Computed values

| formula | symmetry | functional | result |
|---|---|---|---|
| WSSe | P-6m2 | GFN1-xTB (tight binding) | average volume per atom 17.9 Å³ per atom |
| ordered In0.5Al0.5N | I-42d | PBE | total energy with respect to the R3m structure -96.49 meV atom⁻¹ |